Ni2InTe (Pbcm, #57), neutral Te-on-In antisite defect, 32-atom cell, from the pure elements / MACE-MPA-0 (machine-learned potential) / energy of formation -0.38 eV
La2Ir4GeAs3 (P-4m2, #115), neutral vacancy on the La sublattice, 30-atom cell, from the pure elements / r2SCAN / energy of formation 4.77 eV
Zr3Ni4Si2 (P31m, #157), neutral Ni-on-Zr antisite defect, 27-atom cell, from the pure elements / BEEF-vdW (remark: doubtful: it includes the strain energy of another functional's geometry) / energy of formation 1.72 eV
Hf2Ti2N3 (P-1), neutral Ti interstitial, 35-atom cell, from the pure elements / PET-MAD-S 1.6 (machine-learned potential) / energy of formation 6.41 eV
Ga2SSe2 (Cm, #8), neutral vacancy on the S sublattice, 30-atom cell, from the pure elements / HSE06 (remark: doubtful: it includes the strain energy of another functional's geometry) / energy of formation 3.20 eV
ZrTiPd (P4/mmm, #123), neutral vacancy on the Ti sublattice, 54-atom cell, from the pure elements / HSE06 (remark: doubtful: it includes the strain energy of another functional's geometry) / energy of formation 2.88 eV
MoSn3S4Te4 (Cm, #8), neutral Mo-on-Sn antisite defect (3-fold site), 24-atom cell, from the pure elements / PBEsol / energy of formation -0.50 eV
HfTi4MoN6 (C2/m, #12), neutral Hf-on-Ti antisite defect (site 2 of 2), 36-atom cell, from the pure elements / PBEsol / energy of formation 0.19 eV
Ca5Bi3 (P63/mcm, #193), neutral Ca-on-Bi antisite defect, 32-atom cell, Ca-rich / r2SCAN+SOC (remark: doubtful: it includes the strain energy of another functional's geometry) / energy of formation 1.38 eV
K7TaAs4 (Pmn21), neutral K vacancy (16-fold site), 24-atom cell, from the pure elements / PBEsol / energy of formation 0.99 eV
YAg6Al4 (P-6m2), neutral Ag interstitial, 33-atom cell, from the pure elements / SevenNet-l3i5 (machine-learned potential) / energy of formation 1.33 eV
SrAu3In3 (Pmmn), neutral Au vacancy (7-fold site), 28-atom cell, from the pure elements / r2SCAN (remark: doubtful) / energy of formation 1.35 eV
CaRh4P3 (P4/mmm, #123), neutral vacancy on the P sublattice (8-fold site), 32-atom cell, from the pure elements / PBEsol / energy of formation 3.58 eV
PdSn2 (Fm-3m, #225), neutral interstitial O atom, 24-atom cell, Pd-rich / optB88-vdW (remark: doubtful: it includes the strain energy of another functional's geometry) / energy of formation -0.80 eV
CuAl7 (P4/mmm), neutral Cu-on-Al antisite (site 3 of 4), 32-atom cell, Al-rich / LDA (remark: doubtful: it includes the strain energy of another functional's geometry) / energy of formation 0.32 eV
MgRh2Ga4 (P42/mnm, #136), neutral vacancy on the Ga sublattice, 28-atom cell, from the pure elements / PET-OMat-S (machine-learned potential) / energy of formation 1.56 eV